According to PBEsol, SnGe2SeTe2 (11-20) (space group #156) (6.3 Å film) has a conduction band minimum below the vacuum level of 4.30 eV.
At the LDA level, silicon (110) (space group #12) (10.2 Å film, hydrogen-capped) shows an IP of 4.83 eV.
At the PBEsol level, Cd3ZnS2Se2 (space group #156) shows a calculated width of the largest electronic gap close to EF of 0.605 eV and a calculated HOMO-LUMO energy gap ΔEHL of 0.605 eV.
At the PBEsol level, a neutral missing nitrogen atom (next to 6 Mo) in TiMo3N4 (space group #194) (32-atom cell) shows a density of electronic states g(E) within roughly 0.4 eV on either side of the Fermi level of 0.444 states/eV per atom.
At the PBEsol level, a neutral interstitial carbon atom in dhcp palladium (36-atom cell, from the pure elements) shows a defect formation enthalpy ΔHf of 0.44 eV.
According to PBEsol, NaHg2 (11-20) (space group #191) (10.3 Å film) (remark: doubtful: it includes the strain energy of another functional's geometry) has a surface formation energy of 0.47 J m⁻².
According to rev-vdW-DF2, TaNbAl6 (010) (space group #12) (9.6 Å film) has a density of electronic states g(E) within roughly 0.2 eV on either side of the Fermi level of 0.447 states/eV per atom.
According to PBE, a neutral interstitial lithium atom in SnSi5C6 (space group #156) (48-atom cell, from the pure elements) (remark: doubtful: it includes the strain energy of another functional's geometry) has a defect formation enthalpy ΔHf of 2.73 eV.